formula, system, method, remark, activation energy from the adsorbed state [eV], transition-state energy referenced to the reactants at infinite separation [eV]
"amorphous SiO₂ dried to 1.4 free OH per nm², with strained Si atoms exposed", "reaction O-H* + Ru(tmm)(CO)3 → O-Ru(CO)3(tmm·H)* (Ru(tmm)(CO)3 = tricarbonyl(trimethylenemethane)ruthenium), 1.45 nm² surface unit cell", ωB97M-V//r2SCAN+rVV10, r2SCAN+rVV10 missed its lab check on barriers; a lower path may exist; one patch of a glass that a learned potential made; the saddle covers only part of the step; the saddle may be that of another motion; the slab has a lower form, 1.13, 0.39